compound & space group & method & RMS Fermi speed [×10⁶ m/s] & logarithmic moment ωln of the Eliashberg function [meV] & coupling-weighted RMS phonon energy [meV] & electron-phonon coupling constant λ times mean square phonon energy [meV²] & λ-weighted median phonon energy [meV] & highest phonon energy ħω_max [meV] \\
\hline
tetradymite-type Hf2PTe2 & R-3m & PBEsol with spin–orbit coupling & 0.60 & 13 & 20 & 140 & 11 & 45 \\
fluorite-type platinum dialuminide & Fm-3m, No. 225 & PBEsol with spin–orbit coupling & 0.97 & 16 & 24 & 230 & 13 & 41 \\
BaPt2Al5 & Immm & PBEsol with spin–orbit coupling & 0.67 & 15 & 20 & 170 & 15 & 57 \\
CuAuSn intermetallic & I4/mmm, No. 139 & PBEsol with spin–orbit coupling & 1.04 & 7.7 & 10 & 47 & 7.0 & 25 \\
LaRu2GeN & Cmcm & r²SCAN & 0.40 & 21 & 30 & 350 & 18 & 98 \\
LaMg5Ag2 intermetallic & Immm, No. 71 & r²SCAN & 0.64 & 11 & 16 & 98 & 11 & 36 \\
ZrCuSn2 & P4/nmm & r²SCAN & 0.57 & 11 & 15 & 110 & 12 & 27 \\
Mg8Rh4B & Fd-3m & r²SCAN & 0.48 & 15 & 23 & 210 & 13 & 69 \\